Computed values

When AlH3 adsorbed on the Al/Co-terminated CoAl(110) surface is calculated with rev-vdW-DF2, the minimum bond length from adsorbed-species aluminum to surface cobalt is 2.34 Å, the shortest Al_ads–Al_surf distance is 2.81 Å, the minimum bond length from adsorbed-species hydrogen to surface cobalt is 1.53 Å and the d_max(Al-H) within the adsorbate is 1.99 Å. We ran vdW-DF2 on Al(NMe2)3 adsorbed on bare Co(0001) (molecularly adsorbed at 0.68 per nm²) and found that its min. d(Al–Co), adsorbate Al to surface Co is 2.67 Å.